First-principles data

## SnAs2S2Te2 (space group I-4m2, tetragonal), on the lattice of SnSb2S2Te2
DFT-PBE results
mean nearest-neighbor separation: 2.785 Å
mean As-site bond distance (CN = 6): 2.934 Å

## ordered Zr0.5Ti0.5SSe (space group Pm, monoclinic), +2.4% biaxial strain in the (100) plane, other dimensions held
PBE+D3(BJ) results
mean nearest-neighbor separation: 2.512 Å
smallest first-neighbour distance of selenium: 2.583 Å
maximum first-shell Se–neighbour separation r_max: 2.700 Å

## IrAl2 (space group P4/mmm, tetragonal), +3% biaxial strain in the (001) plane, other dimensions held
DFT-PBE results
mean nearest-neighbor separation: 2.620 Å
smallest first-neighbour distance of iridium: 2.620 Å
maximum first-shell Ir–neighbour separation r_max: 2.817 Å

## Pt7Si4 (space group Imm2, orthorhombic), +1% biaxial strain in the (100) plane, other dimensions held
DFT-PBEsol results
mean nearest-neighbor separation: 2.433 Å
smallest first-neighbour distance of platinum: 2.368 Å
maximum first-shell Pt–neighbour separation r_max: 2.966 Å

## ordered Hf0.75Zr0.25O2 (space group I-42m, tetragonal), +2% uniaxial strain along [001], other dimensions held
DFT-PBEsol results
mean nearest-neighbor separation: 2.052 Å
smallest first-neighbour distance of hafnium: 2.047 Å
maximum first-shell Hf–neighbour separation r_max: 2.053 Å

## ordered Si0.5Ge0.5 (space group Cm, monoclinic), on the lattice of SiSn
DFT-PBE results
mean nearest-neighbor separation: 2.588 Å
mean Ge-site bond distance (CN = 4): 2.640 Å

## In4AlGaAs2Sb4 (space group Cm), +1% biaxial strain in the (010) plane, other dimensions held
DFT-PBEsol results
mean nearest-neighbor separation: 2.630 Å
smallest first-neighbour distance of aluminum: 2.565 Å
maximum first-shell Al–neighbour separation r_max: 2.677 Å

## Zr2NbN3 (space group P-3m1), on the lattice of Ti2NbN3
DFT-PBE results
mean nearest-neighbor separation: 2.146 Å
mean Zr-site bond distance (CN = 6): 2.169 Å

## HfWN2 (space group P-6m2, hexagonal), +3.38% shear strain between [0001] and [11-20]
DFT-PBEsol results
mean nearest-neighbor separation: 2.150 Å
smallest first-neighbour distance of hafnium: 2.252 Å
maximum first-shell Hf–neighbour separation r_max: 2.339 Å

## Mo2Ru3Ag3 (space group Amm2, orthorhombic), +5.4% shear strain between [001] and [010]
DFT-PBEsol results
mean nearest-neighbor separation: 2.609 Å
smallest first-neighbour distance of ruthenium: 2.487 Å
maximum first-shell Ru–neighbour separation r_max: 3.232 Å

## VO2 (space group P42/mnm, tetragonal), on the lattice of NbO2
DFT-PBEsol results
remark: doubtful
mean nearest-neighbor separation: 1.931 Å

## BAs (space group P63/mmc), +3% biaxial strain in the (0001) plane, other dimensions held
rev-vdW-DF2 results
mean nearest-neighbor separation: 2.015 Å
smallest first-neighbour distance of boron: 2.015 Å
maximum first-shell B–neighbour separation r_max: 2.015 Å

## HgAl5 (space group P-6m2, hexagonal), on the lattice of HgGa5
DFT-r2SCAN results
mean nearest-neighbor separation: 2.889 Å
mean Al-site bond distance (CN = 12): 2.985 Å

## NaLaGe2O6 (space group I-42m, tetragonal), on the lattice of NaLaSn2O6
DFT-PBEsol results
mean nearest-neighbor separation: 2.142 Å
mean Ge-site bond distance (CN = 6): 2.026 Å

## InGaSe3 (space group R32, rhombohedral), on the lattice of InGaS3
DFT-PBEsol results
mean nearest-neighbor separation: 2.469 Å
mean Se-site bond distance (CN = 4): 2.545 Å

## B6N5P (space group Cm), +2.4% biaxial strain in the (001) plane, other dimensions held
DFT-PBE results
mean nearest-neighbor separation: 1.621 Å
smallest first-neighbour distance of phosphorus: 1.817 Å
maximum first-shell P–neighbour separation r_max: 1.881 Å

## Fe3Si (space group Pm-3n)
DFT-PBE results
mean nearest-neighbor separation: 2.320 Å
lattice parameter a: 4.508 Å
mean Fe-site bond distance (CN = 14): 2.619 Å

## WVS4 (space group P-6m2), +1.5% shear strain between [0001] and [11-20]
PBE+D3(BJ) results
mean nearest-neighbor separation: 2.375 Å
smallest first-neighbour distance of vanadium: 2.345 Å
maximum first-shell V–neighbour separation r_max: 2.349 Å

## TiCuSn (space group P63mc, hexagonal), +1.5% shear strain between [1-100] and [11-20]
DFT-PBEsol results
mean nearest-neighbor separation: 2.616 Å
smallest first-neighbour distance of tin: 2.521 Å
maximum first-shell Sn–neighbour separation r_max: 3.217 Å

## YSc2InN4 (space group R3m), +1.5% biaxial strain in the (0001) plane, other dimensions held
DFT-PBE results
mean nearest-neighbor separation: 2.335 Å
smallest first-neighbour distance of nitrogen: 2.287 Å
maximum first-shell N–neighbour separation r_max: 2.406 Å

## YScAlN3 (space group P3m1, trigonal), -2.4% biaxial strain in the (10-10) plane, other dimensions held
DFT-PBEsol results
mean nearest-neighbor separation: 2.162 Å
smallest first-neighbour distance of aluminum: 2.089 Å
maximum first-shell Al–neighbour separation r_max: 2.159 Å

## TiSnS4 (space group Imma, orthorhombic), +1.5% biaxial strain in the (100) plane, other dimensions held
DFT-PBE results
mean nearest-neighbor separation: 2.490 Å
smallest first-neighbour distance of sulfur: 2.444 Å
maximum first-shell S–neighbour separation r_max: 2.654 Å

## Ga2S2Se (space group P-3m1, trigonal), at 2 GPa
PBE+D3(BJ) results
remark: doubtful
mean nearest-neighbor separation: 2.320 Å
smallest first-neighbour distance of gallium: 2.302 Å

## ordered RuGe0.5Si0.5 (space group Pmc21, orthorhombic), on the lattice of Ni2GeSi
DFT-PBEsol results
mean nearest-neighbor separation: 2.359 Å
mean Ru-site bond distance (CN = 10): 2.511 Å